{"compound": "CaLaPdCu", "space_group": "F-43m", "system": "Lu substituting for La, 1 in 8", "method": "r2SCAN", "density of states N(E) averaged over approximately E_F ± 0.4 eV [states/eV per atom]": 0.615}
{"compound": "monoclinic NbRhO4 (001)", "space_group": "#13", "system": "12.8 Å slab", "method": "r2SCAN+D3(BJ)", "surface energy [J/m2]": 1.9}
{"compound": "rhombohedral Al7PAs6", "space_group": "#160", "method": "r2SCAN", "length of lattice vector a [angstrom]": 3.993, "c [angstrom]": 68.46}
{"compound": "tetragonal Pd3ZrSc2 (110)", "space_group": "#123", "system": "6.8 Å slab", "method": "HSE06", "electron work function [eV]": 3.6}
{"compound": "hexagonal W3P2N", "space_group": "#190", "method": "SevenNet-l3i5 (machine-learned potential)", "G_VRH [GPa]": 143.5, "Young's modulus E in the Hill approximation [GPa]": 371.0, "maximum phonon frequency at Γ (simulation cell) [cm-1]": 589.1, "ν_VRH": 0.293, "longitudinal wave velocity of the polycrystalline aggregate [km s⁻¹]": 5.975, "v_t (polycrystal) [km s⁻¹]": 3.234}
{"compound": "MnFe4PtNi2", "space_group": "Cm", "system": "(010) surface, 6.8 Å film", "method": "HSE06", "electron work function [eV]": 3.8}
{"compound": "monoclinic Hg3MgCa2O6", "space_group": "#12", "method": "HSE06", "K_0 [GPa]": 80}
{"compound": "GaInAs2", "system": "(110)-oriented film, film thickness ~8 Å", "method": "HISS+SOC", "ionization potential (IP) [eV]": 5.5}
{"compound": "tetragonal Al2CoIr2MnTi2", "space_group": "#115", "system": "substitutional Fe on the Mn site (Fe_Mn), substituted fraction x = 1/4", "method": "PBEsol+DMFT", "largest persistent d-electron local moment in the paramagnet [μB]": 0.566, "largest unscreened (instantaneous) d-shell local moment [μB]": 1.964}
{"compound": "tetragonal In4CuPd", "space_group": "#97", "method": "r2SCAN+SOC", "calculated energy band gap [eV]": 0.0}
{"compound": "MnP-type WP", "space_group": "Pnma", "system": "Br substituting for P, 1 in 16", "method": "HSE06", "energy of substitution [eV]": 4.4}
{"compound": "monoclinic Ga6P2As3Sb (010)", "space_group": "#8", "system": "12.0 Å slab", "method": "r2SCAN", "electron affinity [eV]": 3.9}
{"compound": "tetragonal CuNiZr4 (100)", "space_group": "#97", "system": "9.8 Å slab", "method": "LDA", "remark": "doubtful: the average over energy may be far from the value at the Fermi level itself, and can even change the other way", "density of states N(E) averaged over approximately E_F ± 0.2 eV [states/eV per atom]": 1.205}
{"compound": "tetragonal ZnCr4V5 (101)", "space_group": "#123", "system": "8.6 Å slab", "method": "HSE12s", "remark": "doubtful: it includes the strain energy of another functional's geometry", "surface energy [J/m2]": 3.0}
{"compound": "orthorhombic selenium (110)", "space_group": "#63", "system": "8.7 Å slab", "method": "HSE06", "electron work function [eV]": 5.0, "experimental value": "Se (grey, P3121): work function 5.9 eV"}
{"compound": "orthorhombic Ba4P2O (110)", "space_group": "#64", "system": "16.2 Å slab", "method": "r2SCAN", "calculated E_g (direct) [eV]": 1.316}
{"compound": "MgTl2Cl4", "space_group": "C2/m", "system": "(001) surface, 15.1 Å film", "method": "HSE06", "ionization potential (IP) [eV]": 6.8}
{"compound": "NbRh", "space_group": "Pmma", "system": "(100) surface, 20.4 Å film", "method": "PBEsol", "density of states N(E) averaged over approximately E_F ± 0.2 eV [states/eV per atom]": 0.782}
{"compound": "tetragonal Nb3TiC2N2", "space_group": "#139", "system": "neutral Nb-site vacancy (V_Nb) (next to 4 C and 2 N), 32-atom supercell, referenced to the pure elements", "method": "HSE06", "remark": "doubtful: it includes the strain energy of another functional's geometry", "defect formation enthalpy ΔH_f [eV]": 3.7}
{"compound": "orthorhombic Al2GaPdRh2Hf3 (010)", "space_group": "#38", "system": "18.6 Å slab", "method": "LDA", "calculated energy band gap [eV]": 0.0}
{"compound": "SrZrPI", "space_group": "R3m", "system": "Na substituting for Sr, 1 in 7", "method": "r2SCAN", "energy of substitution [eV]": 0.8}
{"compound": "MoI3", "space_group": "Pmmn", "system": "neutral I vacancy (site 3 of 4), 32-atom cell, Mo-rich", "method": "MACE-MPA-0 (machine-learned potential)", "remark": "doubtful: it includes the strain energy of another functional's geometry", "defect formation enthalpy ΔH_f [eV]": 1.6}
{"compound": "C15 Fe2Hf", "system": "substitutional Ta on the Hf site (Ta_Hf), dopant: Ta, 25%", "method": "r2SCAN+SOC", "density of states N(E) averaged over approximately E_F ± 0.4 eV [states/eV per atom]": 0.569, "total spin magnetic moment of the cell [μB]": 14.91, "maximum spin magnetic moment on a single atom [μB]": 2.378, "largest orbital moment magnitude on any atom [μB]": 0.049}
{"compound": "rhombohedral Zn6MgSe5Te2", "space_group": "#160", "system": "substitutional Au on the Zn site (Au_Zn) (site 2 of 6), substituted fraction x = 1/18", "method": "PBEsol", "remark": "doubtful: the moment doesn't fit the electron count, so bands are partly filled on this k-mesh", "total spin magnetic moment of the cell [μB]": 0.555, "maximum spin magnetic moment on a single atom [μB]": 0.070}
{"compound": "tetragonal AlFe2", "space_group": "#141", "method": "HSE06", "density of states N(E) averaged over approximately E_F ± 0.4 eV [states/eV per atom]": 0.321, "spin polarization P close to the Fermi level [%]": -22.36, "maximum spin magnetic moment on a single atom [μB]": 2.885}
{"compound": "triclinic Sn3Ge3Se5Te", "space_group": "#1", "system": "neutral Te antisite on the Sn site (Te_Sn) (next to 5 Se and 1 Te), 36-atom supercell, referenced to the pure elements", "method": "r2SCAN+rVV10", "remark": "doubtful: it includes the strain energy of another functional's geometry", "defect formation enthalpy ΔH_f [eV]": 1.5}
{"compound": "hexagonal Ba2Zn2SiSn (11-20)", "space_group": "#187", "system": "9.0 Å slab", "method": "LDA", "ionization potential (IP) [eV]": 2.8}
{"compound": "orthorhombic Ag4Pd3", "space_group": "#71", "method": "r2SCAN", "mean atomic volume [Å³/atom]": 16}
{"compound": "rhombohedral Sn3CdSe4", "space_group": "#166", "system": "neutral Cd antisite on the Sn site (Cd_Sn) (site 2 of 2), 32 atoms per supercell", "method": "HSE06", "calculated largest spacing between adjacent energy levels near the Fermi level [eV]": 0.294, "calculated energy gap between occupied and unoccupied states [eV]": 0.294}
{"compound": "tetragonal NiCo3Si8", "space_group": "#123", "system": "substitutional Mn on the Co site (Mn_Co) (site 1 of 2), substituted fraction x = 1/12", "method": "LDA", "density of states N(E) averaged over approximately E_F ± 0.4 eV [states/eV per atom]": 0.350}
{"compound": "zircon-type lutetium orthovanadate", "system": "substitutional Fe on the vanadium site (Fe_V), substituted fraction x = 1/6", "method": "BLYP", "total spin magnetic moment of the cell [μB]": 3, "maximum spin magnetic moment on a single atom [μB]": 2.148}
{"compound": "tetragonal Cs2TeCl4Br2", "space_group": "#139", "method": "PBEsol+D3(BJ)", "m_h* (harmonic average over directions) [m_e]": 1.749}